1. Ba4AgAuO6 (space group Cmcm), Ba on Au's site: DD-RSH-CAM (0/-) charge transition level above the VBM 1.40 eV, (0/-) charge transition level below the CBM 2.54 eV
2. KLaS2 (space group R-3m, rhombohedral), point defect Zr_La: r2SCAN+rVV10 with HSE06 band edges (remark: further charges may be stable) (+/0) charge transition level above the VBM 2.73 eV, (+/0) charge transition level below the CBM 0.76 eV